First-principles data

- interstitial H near the interface of pseudomorphic Al0.25Ga0.75N on GaN(0001), 2.5 Å into the GaN from interface 2, the N face, (000-1), of GaN against Al0.25Ga0.75N, bonded to 1 N at charge +1, bonded to 3 Ga at charge -1: HSE06 (remark: one site in one model; this method missed its lab check) isotropic part of the 1H hyperfine tensor at the atom with the largest spin, charge state 0 1196.8 MHz